H2 adsorbed on Ir(111) precovered with 7.8 Cl per nm², 1.03 nm² cell by rev-vdW-DF2 (remark: the search may have missed a lower arrangement of the layer) -> shortest H-Ir distance (adsorbate H, surface Ir) 1.72 Å, length of the H–H bond in the adsorbed state 0.93 Å
additional H adatom on Al/Ir-terminated IrAl(110) already covered with 7.8 H per nm², periodic surface cell of 1.02 square nanometres by rev-vdW-DF2 -> shortest H-Ir distance (adsorbate H, surface Ir) 1.63 Å